Computed values

Compound & Space group & Functional & Cell volume per atom [Å³/atom] \\
\hline
HfZrN2 & R-3m & DFT-r2SCAN & 11.8 \\
Na$_{2}$CoO$_{3}$ & C2/m, no. 12 & DFT-r2SCAN & 10.0 \\
WGe$_{2}$ (tungsten digermanide) & I4/mmm, no. 139 & DFT-r2SCAN & 15.1 \\
Tl$_{2}$NiSbO$_{5}$ & P1, no. 1 & DFT-r2SCAN & 15.8 \\
Li2CdGe & Fm-3m & DFT-r2SCAN & 16.2 \\
W$_{2}$OsB$_{2}$ & P4/mnc, no. 128 & DFT-r2SCAN & 11.2 \\
AgI$_{2}$ & R$\bar{3}$m, no. 166 & r²SCAN+rVV10 & 34.5 \\
LaMoO$_{3}$ & Pnma, no. 62 & r²SCAN+U+rVV10 & 13.3 \\